Calculated properties

Within r²SCAN, CoPd₆Au (P4/mmm) is found to have a bare Drude plasma energy of 5.61 eV, a lowest principal unscreened plasma frequency of 5.26 eV, a localized surface plasmon resonance quality factor −ε_1/ε_2 at 633 nm of 0.69, a solar absorptance of an opaque sample of 29 %, a visible light transmittance of a 10 nm film of 22 % and a hyperbolic spectral bandwidth Δ(ħω) of 0.00 eV.

MgIr2In2 (Immm) was studied in r²SCAN, where its stiffness coefficient c11 equals 203 GPa, its stiffness coefficient c12 equals 97.2 GPa, its stiffness coefficient c13 equals 105 GPa, its stiffness coefficient c22 equals 276 GPa, its stiffness coefficient c23 equals 92.5 GPa and its stiffness coefficient c33 equals 199 GPa.